Simulation summary

DFT (r2SCAN) predicts that YPt2SnP (P4/nmm, No. 129) has a formation enthalpy of -0.9 eV per atom.

DFT (PBE) predicts that Pd6Ge2Si (P-62m) (P-62m order with 42% unlike pairs) has a formation enthalpy of -0.6 eV per atom.

PET-OMAD-S (machine-learned potential) gives Sb4N5 (I4/m, No. 87) a formation enthalpy of 0.7 eV per atom.

PBE+U predicts that SrFeVF10 (Pc, No. 7) has a formation enthalpy of -3.0 eV per atom.

PW91 predicts that Mg5Ag (R32, No. 155) has a formation enthalpy of -0.1 eV per atom.

TPSS gives SnW3O8 (R-3, No. 148) (remark: doubtful: it includes the strain energy of another functional's geometry) a formation enthalpy of -1.6 eV per atom.

PET-OMAD-S (machine-learned potential) predicts that Ag2CuSn (Pmm2, No. 25) has a formation enthalpy of 0.0 eV per atom.

DFT (PBEsol) gives LaAg2 (P6/mmm, No. 191) a formation enthalpy of -0.3 eV per atom.